Computed values

According to vdW-DF2, Zn₃P₂O₈ (space group C2/c) (remark: doubtful: it includes the strain energy of another functional's geometry) has an E_form of -1.96 eV per atom. Measurements on Zn3P2O8 (phase not stated) find a formation enthalpy of -2892 kJ/mol (298 K).
According to PBE, SnSiO4 (space group C2221) has an E_form of -2.00 eV per atom.
At the PBE+U level, Eu₂PtNi₆P₄ (space group Pmn2₁) shows an E_form of -0.72 eV per atom.
According to PBE+D3(BJ), Ga₂TeSe (space group R3m) has an E_form of -0.42 eV per atom.
At the PBE level, InAl₂Sb₃ (space group Imm2) shows an E_form of -0.15 eV per atom.
According to PBE, Ta₅Nb₅Ge₆ (space group Cm) (remark: doubtful: it includes the strain energy of another functional's geometry) has an E_form of -0.39 eV per atom.
At the MACE-MPA-0 (machine-learned potential) level, Pb₆CdZnSe₈ (space group P2/m) shows an E_form of -0.52 eV per atom.
According to PBE, Lu₄InNbO₁₀ (space group Cc) has an E_form of -2.94 eV per atom.
According to PBE+D3, In₂GaAlSe₆ (space group R3) has an E_form of -0.58 eV per atom.
At the PBEsol level, HfCr₄C₅ (space group R3̄m) shows an E_form of -0.07 eV per atom.
According to SCAN, HfNiGeSi (space group Pm) (remark: doubtful: it includes the strain energy of another functional's geometry) has an E_form of -0.35 eV per atom.
According to PBEsol, baddeleyite-type HfO₂ (remark: doubtful: it includes the strain energy of another functional's geometry) has an E_form of -3.66 eV per atom. In the lab, it shows a formation enthalpy of -1144.7 kJ/mol (monoclinic, 298 K).
At the r²SCAN level, Mg4CuO5 (space group R-3m) (remark: doubtful: it includes the strain energy of another functional's geometry) shows an E_form of -2.45 eV per atom.
According to PBE, PbSi5Ge6 (space group Cm) has an E_form of 0.10 eV per atom.
At the LDA level, SiGe₂P₄ (space group P2₁/m) shows an E_form of 0.20 eV per atom.
According to LDA, BiScO₃ (space group R3c) (remark: doubtful: it includes the strain energy of another functional's geometry) has an E_form of -2.72 eV per atom.